Relaxed structures from a DFT study of these cases:
- a regular Si-Si bond with added F near the interface of SiO2 on relaxed Si0.5Ge0.5(001)
- a regular Si-Si bond near the interface of SiO2 on relaxed Si0.5Ge0.5(001)

They can include metastable forms and reference structures, such as a clean host or a free molecule. Learned potentials proposed many of the starting structures, and made any amorphous part.

A periodic cell (FGe47H4O72Si89, charge +1), relaxed in r2SCAN:
213
Lattice="11.1006 0 0 0 11.1006 0 0.0499 0.6202 30.3851" pbc="T T T"
O 10.387 5.555 0.094
O 3.393 0.179 0.295
O 10.906 0.424 0.292
Ge 1.644 7.338 0.408
Ge 6.614 1.174 0.512
Si 4.647 4.758 0.631
Si 6.703 6.057 0.624
F 6.603 7.777 0.733
Si 0.887 1.552 0.792
O 4.92 9.426 0.812
Si 9.919 10.304 0.774
Si 9.523 4.428 0.875
Si 2.655 0.432 1.783
Si 2.823 5.76 1.809
Ge 5.629 2.962 1.908
Ge 0.116 8.607 1.884
Si 8.235 0.21 2.023
Si 5.614 8.637 2.031
Ge 10.95 3.085 2.145
Si 8.208 5.641 2.316
Ge 4.105 1.637 3.279
Si 1.456 4.421 3.305
Ge 4.194 7.118 3.261
Ge 9.737 7.224 3.312
Si 1.551 9.929 3.256
Si 7.023 9.897 3.418
Ge 9.593 1.592 3.472
Si 6.934 4.181 3.552
Ge 0.054 0.14 4.683
Ge 5.509 0.183 4.704
Si 2.783 3.033 4.712
Ge 0.029 5.764 4.707
Si 2.851 8.568 4.691
Ge 5.529 5.683 4.768
Si 8.385 8.543 4.781
Si 8.329 2.945 4.935
Ge 1.432 1.59 6.091
Ge 6.997 7.11 6.121
Ge 1.457 7.164 6.097
Si 4.161 9.906 6.122
Si 9.748 9.911 6.136
Ge 6.937 1.522 6.202
Si 4.109 4.357 6.159
Si 9.742 4.381 6.153
Si 2.789 0.167 7.496
Ge 0.043 2.997 7.517
Ge 5.543 2.994 7.544
Si 2.764 5.728 7.518
Si 8.355 5.713 7.526
Ge 0.046 8.554 7.53
Ge 5.586 8.553 7.502
Si 8.358 11.234 7.531
Ge 4.138 1.565 8.919
Ge 9.72 1.568 8.897
Si 6.996 4.345 8.912
Si 1.434 4.356 8.915
Ge 4.157 7.13 8.883
Ge 9.71 7.125 8.911
Si 1.454 9.914 8.92
Si 6.996 9.893 8.912
Si 2.798 2.999 10.293
Si 8.368 2.976 10.283
Ge 5.566 5.712 10.279
Ge 11.108 5.687 10.301
Si 2.813 8.532 10.292
Si 8.333 8.533 10.288
Ge 0.04 11.27 10.312
Ge 5.592 11.266 10.301
Si 9.695 9.888 11.65
Ge 1.459 1.609 11.71
Ge 7.018 1.594 11.703
Si 9.707 4.316 11.695
Si 4.16 4.351 11.674
Ge 1.449 7.087 11.673
Ge 6.972 7.122 11.683
Si 4.185 9.889 11.671
Si 8.322 5.679 13.036
Ge 11.082 8.492 12.999
Si 2.859 11.275 13.037
Ge 0.041 3.013 13.127
Ge 5.611 3.059 13.07
Si 2.785 5.655 13.09
Ge 5.55 8.518 13.095
Si 8.381 11.251 13.069
Si 1.406 9.894 14.274
Ge 4.271 1.587 14.436
Ge 9.721 7.006 14.414
Si 7.039 9.85 14.425
Ge 9.718 1.583 14.486
Si 6.952 4.457 14.523
Ge 4.091 7.093 14.478
Si 1.468 4.325 14.578
Si 2.639 8.527 15.727
Si 8.336 3.043 15.815
Si 8.397 8.46 15.773
Ge 0.095 11.221 15.782
Ge 5.726 11.245 15.822
Si 2.838 2.869 15.91
Ge 0.062 5.744 15.971
Ge 5.529 5.841 15.978
Ge 3.762 10.255 16.874
Si 2.022 0.847 16.989
Si 10.203 9.405 16.951
Si 0.849 7.759 17.085
Si 7.153 1.561 17.161
Ge 9.833 4.163 17.343
Si 4.239 4.258 17.263
Si 6.975 7.315 17.285
H 10.83 3.09 17.804
O 8.394 0.919 18.06
O 7.651 6.196 18.248
O 6.406 8.468 18.319
H 3.956 9.865 18.332
Si 5.513 2.623 18.423
O 3.293 5.066 18.383
O 9.803 9.823 18.497
O 1.84 0.737 18.649
O 1.071 7.658 18.731
O 4.337 1.551 18.836
Si 8.818 5.46 19.089
Si 8.932 10.997 19.193
O 0.89 5.194 19.534
Si 2.9 1.543 19.578
O 2.232 2.996 19.642
Si 2.37 4.577 19.627
O 9.851 6.608 19.616
O 6.208 3.089 19.812
Si 0.353 6.696 19.817
Si 6.576 9.102 19.804
O 7.603 10.344 19.854
O 9.886 0.656 20.279
O 5.128 9.615 20.346
O 8.13 4.764 20.392
Si 6.688 4.194 20.872
O 5.567 5.359 20.897
O 7.103 7.979 20.868
O 3.169 1.013 21.066
O 2.978 4.994 21.056
O 3.916 7.403 21.091
O 0.715 7.169 21.314
Si 4.205 5.887 21.567
Si 4.337 8.887 21.569
Si 10.428 11.374 21.764
O 3.029 9.698 22.026
O 9.926 9.855 21.978
O 0.924 11.383 22.063
Si 2.525 11.227 22.242
O 6.798 3.45 22.292
Si 6.865 7.95 22.473
O 9.735 1.244 22.841
O 5.438 8.693 22.77
Si 0.568 6.897 22.894
O 6.869 6.429 23.01
O 11.032 5.446 23.21
O 4.227 5.775 23.183
O 8.029 8.674 23.289
Si 9.568 9.092 23.344
O 1.986 7.041 23.644
O 10.641 7.931 23.561
O 3.091 0.584 23.689
Si 6.51 3.035 23.821
O 5.111 2.258 24.006
O 9.722 3.474 24.112
Si 9.234 1.963 24.189
O 7.626 1.964 24.284
Si 3.22 6.283 24.346
Si 10.107 4.977 24.447
Si 7.18 5.907 24.514
O 9.659 10.035 24.619
O 6.575 4.411 24.696
O 8.783 5.873 24.668
Si 4.004 1.365 24.773
O 2.739 4.997 25.186
O 3.956 7.32 25.34
O 3.031 2.403 25.536
O 9.811 1.296 25.551
O 6.558 6.969 25.58
O 10.935 5.047 25.832
Si 10.174 10.858 25.863
O 4.665 11.487 25.909
O 0.676 10.702 26.056
Si 3.135 3.845 26.229
Si 5.218 7.513 26.329
O 5.252 9.065 26.808
O 4.6 4.1 26.867
O 9.463 10.27 27.202
Si 4.485 10.455 27.159
Si 10.629 4.959 27.401
O 2.898 10.207 27.365
O 2.162 3.865 27.498
Si 1.452 10.89 27.465
O 9.094 5.399 27.712
O 5.058 6.59 27.658
O 1.482 1.353 27.823
O 10.819 3.441 27.971
Si 5.175 5.021 28.051
O 6.699 4.492 28.238
O 0.522 6.003 28.155
Si 1.203 2.858 28.293
Si 10.122 9.69 28.555
O 0.589 10.137 28.614
O 5.005 11.017 28.623
O 10.147 8.084 28.689
Si 8.007 5.177 28.867
Si 0.108 7.025 29.339
O 4.398 4.869 29.473
O 7.474 6.578 29.544
H 7.367 2.261 29.635
O 9.298 10.308 29.8
O 1.505 2.964 29.871
O 8.654 4.313 30.096
Si 4.916 11.368 30.219
H 2.737 8.933 30.256

A periodic cell (FGe47H4O72Si89, charge +1), relaxed in r2SCAN:
213
Lattice="11.1006 0 0 0 11.1006 0 0.0499 0.6202 30.3851" pbc="T T T"
H 2.757 8.289 0.051
O 10.398 5.631 0.151
F 3.058 2.947 0.41
O 5.398 9.139 0.375
O 10.816 0.237 0.467
Ge 6.652 1.112 0.508
Ge 1.696 7.298 0.516
O 3.555 10.895 0.455
Si 0.896 1.332 0.687
Si 4.045 4.181 0.705
Si 9.624 4.423 0.918
Si 7.261 6.695 0.902
Si 9.845 10.115 0.897
Si 5.859 8.361 1.739
Si 2.688 0.3 1.777
Ge 5.678 2.913 1.901
Ge 11.06 2.968 2.044
Si 2.768 5.706 1.953
Ge 0.132 8.513 1.985
Si 8.188 0.112 2.079
Si 8.398 5.559 2.469
Ge 4.254 7.117 3.209
Ge 4.115 1.573 3.269
Si 1.548 9.897 3.307
Ge 9.61 1.557 3.413
Si 1.411 4.343 3.371
Si 6.947 9.759 3.388
Ge 9.817 7.19 3.481
Si 6.905 4.167 3.55
Ge 0.037 0.119 4.694
Si 2.792 2.966 4.721
Si 2.879 8.521 4.681
Ge 5.485 11.186 4.689
Ge 0.043 5.664 4.825
Ge 5.519 5.676 4.762
Si 8.359 8.513 4.813
Si 8.331 2.899 4.893
Ge 1.428 1.546 6.107
Ge 1.5 7.118 6.115
Ge 6.991 7.065 6.147
Si 4.143 9.856 6.146
Si 9.735 9.889 6.147
Ge 6.935 1.459 6.159
Si 4.114 4.316 6.153
Si 9.703 4.311 6.198
Ge 0.036 2.946 7.538
Ge 5.553 2.944 7.52
Si 2.783 5.682 7.539
Ge 0.049 8.515 7.519
Ge 5.576 8.513 7.519
Si 2.774 11.222 7.512
Si 8.348 11.207 7.538
Si 8.334 5.667 7.555
Ge 4.131 1.534 8.911
Ge 9.706 1.532 8.916
Si 1.424 4.323 8.921
Si 6.974 4.3 8.925
Ge 4.155 7.096 8.907
Ge 9.705 7.095 8.909
Si 1.437 9.877 8.931
Si 6.984 9.866 8.917
Si 8.355 2.947 10.295
Si 2.79 2.968 10.292
Ge 5.554 5.673 10.296
Ge 11.098 5.661 10.304
Si 2.798 8.5 10.302
Si 8.327 8.509 10.286
Ge 0.024 11.233 10.325
Ge 5.579 11.241 10.303
Ge 1.445 1.585 11.712
Ge 6.998 1.571 11.708
Si 4.138 4.324 11.685
Si 9.692 4.296 11.702
Ge 1.429 7.064 11.679
Ge 6.963 7.099 11.684
Si 4.167 9.87 11.674
Si 9.676 9.863 11.662
Si 8.309 5.662 13.045
Ge 11.065 8.47 13.005
Si 2.841 11.257 13.044
Ge 0.027 2.995 13.132
Ge 5.593 3.036 13.075
Si 2.761 5.634 13.093
Ge 5.535 8.501 13.092
Si 8.36 11.235 13.073
Si 1.381 9.882 14.278
Ge 4.248 1.575 14.443
Ge 9.702 6.996 14.425
Si 7.015 9.844 14.426
Ge 9.694 1.573 14.49
Si 6.927 4.441 14.524
Ge 4.062 7.082 14.47
Si 1.446 4.314 14.587
Si 2.616 8.518 15.729
Si 8.311 3.033 15.821
Si 8.379 8.464 15.77
Ge 0.071 11.213 15.784
Ge 5.699 11.234 15.829
Si 2.821 2.864 15.918
Ge 0.042 5.737 15.981
Ge 5.496 5.833 15.965
Ge 3.731 10.25 16.876
Si 1.996 0.845 16.989
Si 10.175 9.41 16.968
Si 0.824 7.761 17.092
Si 7.114 1.56 17.169
Si 6.929 7.328 17.247
Ge 9.798 4.168 17.349
Si 4.207 4.271 17.276
H 10.785 3.096 17.834
O 8.337 0.913 18.086
O 7.611 6.221 18.215
O 6.334 8.482 18.267
H 3.912 9.866 18.335
Si 5.487 2.639 18.437
O 3.241 5.083 18.377
O 9.781 9.842 18.513
O 1.812 0.741 18.649
O 1.054 7.673 18.738
O 4.303 1.573 18.837
Si 8.776 5.498 19.065
Si 8.88 10.99 19.216
O 0.829 5.213 19.529
Si 2.862 1.564 19.573
O 2.18 3.012 19.622
Si 2.309 4.594 19.618
O 9.808 6.651 19.582
O 6.205 3.078 19.826
Si 0.306 6.721 19.815
Si 6.499 9.083 19.765
O 7.557 10.298 19.855
O 9.803 0.669 20.316
O 5.056 9.605 20.315
O 8.076 4.828 20.37
O 6.99 7.914 20.796
Si 6.665 4.208 20.871
O 5.477 5.306 20.921
O 3.139 1.048 21.063
O 2.894 5.015 21.054
O 3.864 7.407 21.14
O 0.642 7.201 21.317
Si 4.13 5.876 21.594
Si 4.289 8.907 21.572
Si 10.384 11.421 21.797
O 9.879 9.915 22.047
O 0.888 11.414 22.036
O 3.012 9.752 22.063
Si 2.485 11.28 22.246
O 6.901 3.488 22.289
Si 6.789 7.901 22.405
O 5.42 8.723 22.743
O 9.743 1.316 22.887
Si 0.515 6.936 22.902
O 6.734 6.395 22.973
O 10.974 5.485 23.21
O 4.118 5.739 23.209
O 8.007 8.552 23.174
Si 9.488 9.082 23.357
O 1.935 7.086 23.638
O 10.616 7.98 23.599
O 2.998 0.703 23.694
O 5.205 2.147 23.825
Si 6.535 3.05 23.795
Si 9.319 1.991 24.288
O 7.717 2.124 24.377
O 9.985 3.438 24.359
Si 3.179 6.379 24.365
Si 10.101 5.02 24.487
Si 7.069 5.884 24.475
O 8.666 5.742 24.581
Si 4.021 1.474 24.689
O 6.393 4.418 24.679
O 9.362 9.956 24.681
O 3.971 7.498 25.218
O 3.228 2.671 25.408
O 2.728 5.222 25.384
O 6.532 6.991 25.541
O 9.832 1.181 25.592
O 10.863 5.381 25.867
Si 10.058 10.715 25.88
O 4.623 11.614 25.856
O 0.545 10.355 25.971
Si 5.214 7.659 26.234
Si 3.184 3.99 26.309
O 5.301 9.219 26.661
O 4.574 4.29 27.079
Si 4.462 10.549 27.065
O 2.876 10.235 27.243
O 1.301 1.337 27.265
O 9.398 10.229 27.282
Si 1.387 10.829 27.277
Si 10.609 5.074 27.419
O 2.138 3.777 27.498
O 4.989 6.838 27.614
O 10.724 3.48 27.747
O 9.127 5.597 27.86
Si 1.046 2.732 28.023
Si 5.16 5.331 28.153
O 0.61 5.914 28.276
O 6.692 4.856 28.354
O 4.965 11.118 28.52
O 10.342 8.08 28.641
Si 10.171 9.68 28.589
O 0.59 10.284 28.593
Si 8.023 5.44 29.015
Si 0.215 7.014 29.394
O 1.24 2.483 29.583
O 4.467 5.356 29.616
H 7.467 2.257 29.685
O 7.551 6.877 29.74
O 9.304 10.119 29.882
Si 5.048 11.222 30.147
O 8.605 4.463 30.182

A periodic cell (FGe47H4O72Si89, charge +1), relaxed in r2SCAN:
213
Lattice="11.1006 0 0 0 11.1006 0 0.0499 0.6202 30.3851" pbc="T T T"
H 2.78 8.292 0.039
O 10.372 5.706 0.19
O 11.051 0.309 0.39
Ge 6.792 1.075 0.453
Ge 1.71 7.316 0.506
O 3.88 10.633 0.521
Si 4.223 4.324 0.714
Si 1.052 1.461 0.756
Si 10.008 10.235 0.868
Si 9.345 4.747 0.991
Si 2.909 0.216 1.728
Ge 5.776 2.886 1.85
Si 2.765 5.682 1.942
Ge 10.907 3.085 2.025
Ge 0.181 8.539 1.994
Si 8.3 0.096 2.085
Si 6.488 7.661 2.262
Si 8.16 5.959 2.578
Ge 4.235 1.529 3.256
Ge 4.379 6.953 3.297
Si 1.674 9.871 3.274
Ge 9.683 1.533 3.448
Si 1.426 4.289 3.363
Si 7.144 9.661 3.41
Si 7.015 4.2 3.568
Ge 9.928 7.191 3.557
Si 2.856 2.912 4.693
Si 2.987 8.464 4.662
Ge 5.634 11.118 4.661
Ge 0.15 11.186 4.687
Ge 0.151 5.653 4.849
Si 8.402 2.878 4.902
Ge 5.545 5.528 4.886
Si 8.529 8.528 4.924
Ge 1.509 1.512 6.113
Ge 7.072 7.031 6.148
Ge 1.603 7.094 6.137
Si 4.241 9.823 6.121
Ge 7.021 1.423 6.165
Si 4.143 4.207 6.227
Si 9.782 4.295 6.197
Si 9.872 9.894 6.222
Ge 0.105 2.92 7.537
Ge 5.655 8.48 7.519
Si 2.86 11.18 7.505
Ge 5.615 2.861 7.558
Si 2.849 5.643 7.572
Si 8.406 5.636 7.563
Ge 0.157 8.482 7.558
Si 8.439 11.198 7.567
Ge 4.195 1.472 8.943
Ge 9.783 1.52 8.94
Si 1.479 4.292 8.939
Si 7.04 4.262 8.926
Ge 4.233 7.064 8.916
Ge 9.774 7.065 8.917
Si 7.059 9.836 8.918
Si 1.531 9.847 8.952
Si 2.846 2.928 10.3
Si 8.417 2.924 10.309
Ge 0.048 5.625 10.317
Ge 5.627 5.642 10.302
Si 2.876 8.464 10.319
Si 8.389 8.475 10.291
Ge 0.096 11.204 10.333
Ge 5.645 11.188 10.322
Ge 7.056 1.539 11.71
Ge 1.498 1.557 11.727
Si 4.194 4.296 11.68
Si 9.74 4.275 11.717
Ge 1.481 7.033 11.68
Ge 7.022 7.074 11.694
Si 4.231 9.831 11.695
Si 9.736 9.833 11.662
Ge 11.112 8.434 13.008
Si 2.89 11.221 13.049
Ge 0.069 2.967 13.137
Ge 5.644 3.007 13.069
Si 2.808 5.603 13.088
Si 8.36 5.642 13.058
Ge 5.591 8.466 13.11
Si 8.411 11.2 13.073
Si 1.423 9.846 14.279
Ge 4.291 1.549 14.432
Ge 9.743 6.975 14.443
Si 7.065 9.816 14.439
Ge 9.728 1.545 14.487
Si 6.967 4.421 14.519
Ge 4.097 7.056 14.468
Si 1.482 4.293 14.582
Si 2.651 8.486 15.738
Si 8.342 3.009 15.812
Si 8.412 8.435 15.797
Ge 0.098 11.178 15.769
Ge 5.734 11.214 15.822
Si 2.851 2.835 15.893
Ge 0.085 5.714 15.994
Ge 5.524 5.805 15.953
Ge 3.768 10.228 16.865
Si 2.023 0.815 16.953
Si 10.209 9.39 16.983
Si 0.858 7.742 17.113
Si 7.122 1.558 17.157
Si 4.212 4.256 17.245
Ge 9.833 4.129 17.34
Si 6.944 7.287 17.26
H 10.813 3.056 17.832
O 8.346 0.901 18.061
O 7.6 6.14 18.2
O 3.226 5.086 18.319
O 6.357 8.416 18.31
H 3.948 9.86 18.328
Si 5.483 2.639 18.422
O 9.811 9.849 18.521
O 1.821 0.713 18.609
O 4.314 1.556 18.829
O 1.069 7.659 18.765
Si 8.788 5.449 19.044
Si 8.88 10.988 19.198
Si 2.856 1.555 19.529
O 2.173 3.003 19.542
O 0.831 5.198 19.531
O 9.8 6.633 19.523
Si 2.315 4.583 19.569
O 6.167 3.119 19.813
Si 0.289 6.699 19.812
Si 6.513 9.066 19.788
O 7.559 10.291 19.829
O 9.766 0.696 20.305
O 5.064 9.607 20.309
O 8.101 4.798 20.368
Si 6.657 4.242 20.85
O 5.524 5.399 20.892
O 7.007 7.949 20.875
O 3.083 1.051 21.029
O 2.948 4.969 20.994
O 3.812 7.416 21.047
O 0.544 7.147 21.336
Si 4.132 5.904 21.526
Si 4.24 8.903 21.523
Si 10.317 11.436 21.79
O 2.943 9.736 21.977
O 9.765 9.944 22.041
O 0.821 11.391 22.001
Si 2.418 11.259 22.184
O 6.824 3.532 22.278
Si 6.738 7.946 22.476
O 5.319 8.706 22.74
O 9.707 1.346 22.886
Si 0.399 6.929 22.924
O 4.104 5.81 23.142
O 6.717 6.449 23.072
O 10.837 5.51 23.316
O 7.896 8.668 23.289
Si 9.411 9.142 23.382
O 2.935 0.672 23.626
O 1.841 7.048 23.616
O 10.528 8.02 23.586
O 5.005 2.323 23.794
Si 6.431 3.073 23.766
Si 9.125 2.009 24.234
O 7.511 1.978 24.262
O 9.572 3.535 24.256
Si 3.111 6.352 24.299
Si 3.936 1.449 24.625
Si 9.934 5.047 24.573
Si 7.003 5.927 24.579
O 6.433 4.41 24.704
O 9.395 10.057 24.681
O 8.6 5.932 24.782
O 2.717 5.091 25.215
O 3.813 7.49 25.205
O 3.052 2.481 25.498
O 9.673 1.315 25.594
O 6.338 6.941 25.671
O 4.674 11.526 25.653
Si 10.019 10.869 25.882
O 10.749 5.145 25.963
O 0.525 10.648 25.959
Si 3.091 3.907 26.229
Si 4.99 7.614 26.297
O 5.133 9.165 26.762
O 4.525 4.165 26.951
Si 4.426 10.619 26.972
O 2.834 10.415 27.171
O 9.396 10.316 27.277
Si 1.347 10.973 27.316
O 2.03 3.899 27.426
Si 10.491 5.1 27.547
O 1.183 1.448 27.581
O 4.599 6.726 27.61
O 9.011 5.684 27.903
O 10.691 3.583 28.134
Si 4.948 5.221 28.087
Si 1.071 2.904 28.231
O 0.514 6.039 28.256
O 4.914 11.401 28.33
O 6.522 5.063 28.361
Si 10.157 9.748 28.582
O 0.615 10.22 28.554
O 10.233 8.15 28.708
Si 7.816 5.78 28.987
Si 0.151 7.099 29.419
O 4.169 4.869 29.496
O 7.394 7.314 29.461
H 7.687 2.291 29.713
O 1.593 2.804 29.761
O 5.917 9.661 29.841
O 9.369 10.309 29.874
Si 5.257 11.167 29.915
F 4.983 7.274 30.226
O 8.278 4.881 30.268
Si 6.321 8.185 30.359

A periodic cell (FGe47H4O72Si89, charge -1), relaxed in r2SCAN:
213
Lattice="11.1006 0 0 0 11.1006 0 0.0499 0.6202 30.3851" pbc="T T T"
O 10.48 5.521 0.119
H 2.724 8.308 0.109
F 2.998 2.99 0.433
O 3.492 10.987 0.424
O 5.208 9.113 0.484
O 10.849 0.194 0.618
Ge 6.625 1.074 0.552
Si 7.758 7.25 0.642
Ge 1.683 7.291 0.562
Si 4.038 4.185 0.73
Si 0.861 1.354 0.772
Si 9.795 10.079 0.886
Si 9.54 4.482 0.954
Si 5.902 8.207 1.693
Si 2.675 0.32 1.81
Ge 5.667 2.911 1.917
Si 2.767 5.708 1.998
Ge 0.061 8.469 1.998
Si 8.154 0.053 2.108
Ge 10.969 2.997 2.079
Si 8.255 5.757 2.332
Ge 4.237 7.169 3.21
Ge 4.129 1.559 3.294
Si 1.51 9.871 3.296
Ge 9.562 1.532 3.425
Si 1.388 4.328 3.383
Si 6.904 9.666 3.37
Si 6.943 4.241 3.478
Ge 9.792 7.108 3.5
Ge 0.01 0.103 4.69
Si 2.783 2.954 4.727
Ge 5.487 5.671 4.723
Si 2.83 8.498 4.691
Ge 5.496 11.143 4.688
Si 8.366 8.496 4.809
Si 8.293 2.922 4.865
Ge 0.041 5.654 4.856
Ge 1.41 1.528 6.103
Ge 6.92 1.462 6.141
Si 4.108 4.321 6.147
Ge 6.973 7.046 6.124
Ge 1.479 7.112 6.147
Si 4.114 9.841 6.139
Si 9.685 4.293 6.197
Si 9.715 9.873 6.156
Ge 0.018 2.931 7.537
Ge 5.535 2.935 7.514
Si 2.776 5.677 7.548
Si 8.311 5.656 7.549
Ge 0.022 8.505 7.536
Ge 5.562 8.497 7.504
Si 2.758 11.209 7.514
Si 8.332 11.207 7.532
Ge 4.114 1.529 8.91
Ge 9.693 1.518 8.92
Si 1.409 4.313 8.92
Si 6.959 4.287 8.924
Ge 4.151 7.086 8.912
Ge 9.676 7.085 8.914
Si 1.421 9.863 8.938
Si 6.966 9.857 8.906
Si 8.344 2.938 10.298
Si 2.776 2.961 10.296
Ge 5.547 5.664 10.301
Ge 11.081 5.652 10.303
Si 2.791 8.491 10.307
Si 8.303 8.501 10.288
Ge 5.562 11.231 10.299
Ge 11.111 11.221 10.331
Ge 1.432 1.575 11.715
Ge 6.986 1.559 11.707
Si 4.126 4.317 11.689
Si 9.681 4.289 11.706
Ge 1.417 7.053 11.681
Ge 6.95 7.09 11.692
Si 4.156 9.863 11.678
Si 9.66 9.852 11.666
Ge 11.054 8.464 13.01
Si 2.829 11.25 13.049
Ge 5.582 3.028 13.079
Ge 11.119 2.987 13.136
Si 2.751 5.626 13.101
Si 8.3 5.655 13.052
Ge 5.524 8.492 13.098
Si 8.348 11.227 13.079
Si 1.371 9.876 14.286
Ge 4.237 1.568 14.45
Ge 9.693 6.989 14.431
Si 7.003 9.835 14.434
Ge 9.687 1.564 14.496
Si 6.919 4.432 14.53
Ge 4.054 7.077 14.478
Si 1.437 4.304 14.595
Si 2.607 8.513 15.737
Si 8.302 3.023 15.828
Si 8.371 8.459 15.778
Ge 0.068 11.21 15.8
Ge 5.688 11.225 15.837
Si 2.814 2.859 15.931
Ge 0.035 5.73 15.987
Ge 5.493 5.829 15.975
Ge 3.72 10.243 16.891
Si 1.992 0.843 17.012
Si 10.172 9.399 16.973
Si 0.819 7.752 17.095
Si 7.109 1.547 17.171
Si 4.208 4.263 17.283
Si 6.927 7.326 17.26
Ge 9.788 4.163 17.355
H 10.77 3.095 17.856
O 8.331 0.9 18.095
O 7.613 6.23 18.241
O 6.333 8.481 18.288
Si 5.492 2.634 18.441
O 3.254 5.076 18.398
H 3.9 9.857 18.352
O 9.776 9.825 18.524
O 1.816 0.75 18.679
O 1.057 7.665 18.744
O 4.314 1.568 18.867
Si 8.779 5.495 19.076
Si 8.884 10.982 19.221
O 0.837 5.203 19.54
Si 2.875 1.562 19.601
Si 2.323 4.598 19.64
O 9.816 6.641 19.604
O 2.205 3.014 19.672
O 6.221 3.079 19.825
Si 0.316 6.713 19.824
Si 6.503 9.08 19.783
O 7.565 10.295 19.878
O 9.823 0.67 20.304
O 5.062 9.605 20.341
O 8.079 4.832 20.388
O 6.992 7.91 20.814
Si 6.671 4.201 20.881
O 5.476 5.29 20.94
O 3.154 1.041 21.092
O 2.892 5.048 21.072
O 3.908 7.411 21.221
O 0.669 7.198 21.319
Si 4.145 5.866 21.641
Si 4.32 8.922 21.622
Si 10.402 11.413 21.785
O 9.908 9.893 21.993
O 3.037 9.758 22.11
O 0.904 11.411 22.054
O 6.904 3.477 22.295
Si 2.502 11.286 22.286
Si 6.813 7.906 22.427
O 5.473 8.774 22.776
O 9.745 1.302 22.868
Si 0.549 6.928 22.906
O 6.707 6.406 22.999
O 10.98 5.489 23.201
O 4.124 5.68 23.249
O 8.07 8.512 23.166
Si 9.538 9.082 23.326
O 1.969 7.058 23.639
O 10.678 8.002 23.598
O 3.013 0.714 23.73
O 5.187 2.183 23.84
Si 6.542 3.046 23.806
Si 9.308 1.984 24.266
O 9.92 3.454 24.289
O 7.702 2.073 24.354
Si 3.19 6.344 24.405
Si 10.099 5.025 24.478
Si 7.085 5.895 24.498
O 8.686 5.794 24.557
O 9.418 10.019 24.598
Si 4.035 1.489 24.736
O 6.45 4.412 24.692
O 3.993 7.472 25.228
O 2.703 5.203 25.42
O 3.225 2.67 25.457
O 9.848 1.206 25.574
O 6.545 6.991 25.566
O 10.873 5.342 25.848
Si 10.112 10.735 25.831
O 4.685 0.538 25.881
O 0.607 10.428 25.892
Si 5.224 7.654 26.267
Si 3.191 3.991 26.368
O 5.321 9.224 26.645
O 4.603 4.322 27.062
Si 4.5 10.556 27.089
O 9.46 10.165 27.19
O 2.907 10.255 27.175
Si 1.426 10.859 27.235
O 1.329 1.365 27.275
Si 10.615 5.093 27.423
O 2.194 3.772 27.593
O 4.98 6.848 27.638
O 10.769 3.503 27.753
O 9.128 5.575 27.828
Si 1.065 2.738 28.083
Si 5.183 5.336 28.182
O 0.615 5.996 28.207
O 6.71 4.86 28.321
O 0.641 10.26 28.517
Si 10.203 9.71 28.558
O 4.962 11.08 28.56
O 10.322 8.115 28.732
Si 8.016 5.502 29.012
Si 0.227 7.02 29.413
O 1.189 2.441 29.632
O 4.458 5.319 29.618
O 7.582 6.938 29.617
H 7.433 2.215 29.719
O 9.353 10.367 29.739
O 8.572 4.501 30.178
Si 5.001 11.188 30.211
